Computed values

Q: What does r2SCAN give for ScCrCo2Sb2 in Pmn21?
A: The per-atom electron population of the occupied Sc(3d) states is 2.0, the DOS-weighted average of E − EF over occupied Sc 3d states is -1.98 eV, the per-atom electron population of the occupied Cr(3d) states is 5.0, the DOS-weighted average of E − EF over occupied Cr 3d states is -1.99 eV, the per-atom electron population of the occupied Co(3d) states is 8.0 and the DOS-weighted average of E − EF over occupied Co 3d states is -1.72 eV.

Q: What does r2SCAN give for tetragonal BaNi4As3 in P4/mmm?
A: The per-atom electron population of the occupied Ba(5p) states is 6.0, the DOS-weighted average of E − EF over occupied Ba 5p states is -14.03 eV, the per-atom electron population of the occupied Ni(3d) states is 8.9, the DOS-weighted average of E − EF over occupied Ni 3d states is -2.13 eV, the per-atom electron population of the occupied As(4s) states is 1.7 and the DOS-weighted average of E − EF over occupied As 4s states is -11.85 eV.